Q: What does r2SCAN meta-GGA give for Sn4Pb3Ce3 [Cmmm, orthorhombic]?
A: The ρλ product along the least favorable axis is 33.5 ×10⁻¹⁶ Ω m² and the transport spin polarisation is 1 %.

Task: estimate the r2SCAN meta-GGA result for Au3Ni13 [Amm2, orthorhombic].
Answer: dNN(Ni–Ni) 2.40 angstrom and NN Ni–Au separation 2.52 angstrom

Task: estimate the r2SCAN+rVV10 result for C6H4ClIO [P21/c].
Answer: n(I 5p) per atom summed over filled states 4.9, DOS-weighted average of E − E_VBM over occupied I 5p states -1.69 eV, n(Cl 3p) per atom summed over filled states 5.0 and DOS-weighted average of E − E_VBM over occupied Cl 3p states -3.31 eV

Q: What does r2SCAN meta-GGA give for Pt2MgBa3O9 [P-3m1, trigonal]?
A: The volume scaling exponent of the magnetic moment is 0.06 and the bulk modulus under hydrostatic loading is 142 GPa.

Q: What does r2SCAN meta-GGA give for InZn2Ni3 [P4/mmm, tetragonal]?
A: The nickel 3d density of states at the Fermi energy per eV per nickel atom is 0.71, the zinc 3d density of states at the Fermi energy per eV per zinc atom is 0.012, the indium 5s density of states at the Fermi energy per eV per indium atom is 0.053 and the indium 5p density of states at the Fermi energy per eV per indium atom is 0.29.

Task: estimate the r2SCAN meta-GGA result for Mg2CaF6 [C2/m, monoclinic].
Answer: pressure derivative of the band gap 61.3 meV/GPa, calculated volume deformation potential of the band gap aV -4.38 eV, calculated volume deformation potential of the minimum direct band gap -4.10 eV and bulk modulus under hydrostatic loading 71.5 GPa

Task: estimate the r2SCAN+rVV10 result for BaLaAgTe2Se [Cmcm].
Answer: formation energy from the elements -1.67 eV atom⁻¹

Q: What does r2SCAN meta-GGA give for SnScLa2O [P4/mmm, tetragonal]?
A: The interband imaginary permittivity ε″ at 3 eV is 12 and the interband imaginary permittivity ε″ at 5 eV is 5.6.

Task: estimate the r2SCAN+rVV10 result for MnTl2GeTe4 [I-42m, tetragonal].
Answer: formation energy from the elements -0.34 eV atom⁻¹

Q: What does r2SCAN meta-GGA give for ScRbCs2F6 [Fm-3m, cubic]?
A: The calculated energy gap is 7.61 eV.

Task: estimate the r2SCAN meta-GGA result for ordered Mg0.5Zn2.5Hf2 [P4/mmm, tetragonal].
Answer: density of states at the Fermi energy including spin-orbit interaction 0.33 per eV per atom and atomisation energy per atom including spin-orbit effects 3.50 eV atom⁻¹

Q: What does r2SCAN meta-GGA give for ZnRh6As4 [P-6m2, hexagonal]?
A: The ρλ product along the least favorable axis is 30.0 ×10⁻¹⁶ Ω m².

Task: estimate the r2SCAN meta-GGA result for Ga5Y3 [Pnma, orthorhombic].
Answer: single-crystal elastic constant C11 112 GPa, single-crystal elastic constant C12 45.7 GPa, single-crystal elastic constant C13 64.8 GPa, single-crystal elastic constant C22 155 GPa, single-crystal elastic constant C23 48.1 GPa and single-crystal elastic constant C33 112 GPa

Task: estimate the r2SCAN meta-GGA result for Sn4Pd2Rh [C2/m, monoclinic].
Answer: spectral extent of optical hyperbolicity 0.00 eV and mean imaginary part of the interband dielectric function from 800 to 2500 nm 42

Task: estimate the r2SCAN meta-GGA result for Fe2CaB6 [Immm, orthorhombic].
Answer: compression modulus 203 GPa

Task: estimate the r2SCAN meta-GGA result for YAu4Ge2 [Cmmm].
Answer: CIE 1976 lightness 79, CIELAB a* 2, b* value 1 and chroma (C*ab) 3

Q: What does r2SCAN meta-GGA give for In5Pb3 [P4/mmm]?
A: The n(Pb 6p) per atom summed over filled states is 2.1 and the barycentre of the filled part of the Pb 6p band referenced to the Fermi energy is -2.78 eV.

Q: What does r2SCAN meta-GGA give for Sr4PtO6 [R-3c]?
A: The pressure derivative of the band gap is 9.7 meV/GPa, the calculated volume deformation potential of the band gap aV is -1.02 eV, the calculated volume deformation potential of the minimum direct band gap is -1.02 eV and the bulk modulus under hydrostatic loading is 105 GPa.

Task: estimate the r2SCAN meta-GGA result for RhNiVNb [Pmmm, orthorhombic].
Answer: NN Nb–Ni separation 2.69 angstrom and NN V–Rh separation 2.69 angstrom

Q: What does r2SCAN meta-GGA give for Ca2Au3In [Fmmm]?
A: The density of electronic states at εF is 0.46 per eV per atom.

Q: What does r2SCAN+rVV10 shifted to the HSE06 gap give for MnSbS2Cl [Pnma]?
A: The long-wavelength refractive index is 2.77, the electronic part of the relative permittivity (εel) is 7.70, the refractive index n (λ = 589 nm) is 3.05, the long-wavelength birefringence is 0.269, the optical birefringence at 589 nm is 0.379 and the photon energy at which the direct absorption coefficient reaches 1 μm⁻¹ is 2.84 eV.

Q: What does r2SCAN meta-GGA give for Sc2Ni6Ga [C2/m]?
A: The scandium 3d density of states at the Fermi energy per eV per scandium atom is 0.38, the nickel 3d density of states at the Fermi energy per eV per nickel atom is 0.58, the gallium 4s density of states at the Fermi energy per eV per gallium atom is 0.061 and the gallium 4p density of states at the Fermi energy per eV per gallium atom is 0.28.

Q: What does r2SCAN+rVV10 give for AlRb2Br5 [I4mm, tetragonal]?
A: The E_above_hull is 42 meV atom⁻¹, the cohesive energy (E_coh) is 3.25 eV atom⁻¹ and the D_calc is 3.54 g/cm³.

Task: estimate the r2SCAN meta-GGA result for Ga5Sr6 [Immm, orthorhombic].
Answer: single-crystal elastic constant C44 13.8 GPa and single-crystal elastic constant C66 21.9 GPa